HSE06 predicts that V8Mo3WNi4 in I4/mmm, tetragonal has an average DOS within approximately ±0.4 eV of the Fermi level of 0.838 states/eV per atom.

PBEsol gives the Ti_{Cr}[0] defect in Ti2CrMoC4 in P-1, triclinic (32-atom cell) an average DOS within approximately ±0.4 eV of the Fermi level of 0.388 states/eV per atom, a degree of spin polarisation around EF of 0.73 %, a net μ_spin per cell of 0.909 μ_B and a max. atomic spin moment ms of 0.859 μ_B.

r2SCAN+rVV10 predicts that CoPdNi4 in Cm, monoclinic has an average DOS within approximately ±0.4 eV of the Fermi level of 1.030 states/eV per atom, a degree of spin polarisation around EF of -72.56 % and a max. atomic spin moment ms of 2.041 μ_B.

OFR2 gives La2Cu4AlSn3 in C222, orthorhombic an average DOS within approximately ±0.4 eV of the Fermi level of 0.397 states/eV per atom.

r2SCAN gives the Ba_{La} defect in La3Pd4 in R-3, rhombohedral (1 in 12) an average DOS within approximately ±0.4 eV of the Fermi level of 0.543 states/eV per atom.

HSE06 gives Ca3Cu2 in P4/mbm an average DOS within approximately ±0.4 eV of the Fermi level of 0.567 states/eV per atom.

rVV10 predicts that a vanadium substitutional on molybdenum in Mo2ReSnS8 in Cm, monoclinic (1 in 4) (remark: doubtful: it relaxed to a cell whose proportions differ from the given one's by over 8%) has an average DOS within approximately ±0.4 eV of the Fermi level of 0.239 states/eV per atom.

r2SCAN gives Re substituting for Ge in Cu2GeTe3 in Cm (1 in 5) an average DOS within approximately ±0.4 eV of the Fermi level of 0.227 states/eV per atom.

r2SCAN predicts that the V_{O}[0] defect (site 3 of 3) in Sr3Ta2O7 in I4/mmm, tetragonal (24-atom cell) has an average DOS within approximately ±0.4 eV of the Fermi level of 0.293 states/eV per atom.

HSE06 gives a neutral F interstitial in InGa5N5Sb in P3m1 (36-atom cell) an average DOS within approximately ±0.4 eV of the Fermi level of 0.075 states/eV per atom.

HISS gives the Zn_{Al} defect (site 3 of 4) in Ru5Rh2Al7 in P2/m, monoclinic (1 in 14) an average DOS within approximately ±0.4 eV of the Fermi level of 0.348 states/eV per atom.

TPSS gives the Cl_{P} defect (next to 4 Hf and 2 Sc) in Sc3Hf5P8 in R-3m, rhombohedral (12.5% Cl) an average DOS within approximately ±0.4 eV of the Fermi level of 0.323 states/eV per atom.

r2SCAN predicts that Pd substituting for Ir in IrCoGa2 in Fm-3m (1 in 8) has an average DOS within approximately ±0.4 eV of the Fermi level of 0.358 states/eV per atom, a degree of spin polarisation around EF of 16.58 % and a max. atomic spin moment ms of 1.116 μ_B.

r2SCAN+SOC gives the In_{W}[0] defect in Ti4WIn3 in P4/mmm, tetragonal (32-atom cell) an average DOS within approximately ±0.4 eV of the Fermi level of 0.704 states/eV per atom.

r2SCAN+D3(BJ)-ATM+SOC predicts that the Sb_{Bi}[0] defect in PtBiSb in P213, cubic (24-atom cell) has an average DOS within approximately ±0.4 eV of the Fermi level of 0.247 states/eV per atom.

WC predicts that Sn7Ge2Si5 in Imm2 has an average DOS within approximately ±0.4 eV of the Fermi level of 0.131 states/eV per atom.

r2SCAN predicts that the V_{Sc}[0] defect in CaScCu2Ge2 in P-3m1, trigonal (24-atom cell) has an average DOS within approximately ±0.4 eV of the Fermi level of 0.339 states/eV per atom.

mBEEF predicts that a neutral Nb-on-Al antisite (next to 6 Al and 8 Ru) in Nb2Ru7Al5 in P2/m (28-atom cell) (remark: doubtful: the average over energy may be far from the value at the Fermi level itself, and can even change the other way) has an average DOS within approximately ±0.4 eV of the Fermi level of 0.370 states/eV per atom.

HSE06 predicts that the Ag_{Pd} defect in SrPdP in P213, cubic (1 in 8) has an average DOS within approximately ±0.4 eV of the Fermi level of 0.305 states/eV per atom.

r2SCAN gives SrIrSi in P4/nmm an average DOS within approximately ±0.4 eV of the Fermi level of 0.454 states/eV per atom.

r2SCAN+SOC predicts that the Fe_{Rh} defect in MgTiIrRh in F-43m, cubic (1 in 8) (remark: doubtful) has an average DOS within approximately ±0.4 eV of the Fermi level of 0.252 states/eV per atom.

WC gives Zr2Pt3NiSi4 in P-4m2 an average DOS within approximately ±0.4 eV of the Fermi level of 0.404 states/eV per atom.

LDA gives the Zr_{Al} defect (site 1 of 2) in D022 VAl3 (1 in 27) (remark: doubtful: the average over energy may be far from the value at the Fermi level itself, and can even change the other way) an average DOS within approximately ±0.4 eV of the Fermi level of 0.378 states/eV per atom.

r2SCAN+rVV10 gives δ-FeAl3Si2 in Pbcn, orthorhombic an average DOS within approximately ±0.4 eV of the Fermi level of 0.245 states/eV per atom.